Computed values

trigonal diniobium carbide (Nb₂C) [P3̄m1] by GGA-PBE => density of electronic states g(E) within roughly 0.2 eV on either side of the Fermi level 0.461 states/eV per atom, average v_F 2.998 10⁵ m/s
BaCo2As2 [I4/mmm], (101) surface, 7.4 Å film by r²SCAN (remark: doubtful) => density of electronic states g(E) within roughly 0.2 eV on either side of the Fermi level 0.585 states/eV per atom, spin polarization P close to the Fermi level -12.25 %, maximum site-projected spin moment 1.198 μB
TaSnSe4 [P2/m], sheet, 1 layer by r²SCAN => density of electronic states g(E) within roughly 0.2 eV on either side of the Fermi level 0.400 states/eV per atom
beta1-NiZn, (110) face, film 9.6 angstroms in thickness by GGA-PBE => density of electronic states g(E) within roughly 0.2 eV on either side of the Fermi level 0.451 states/eV per atom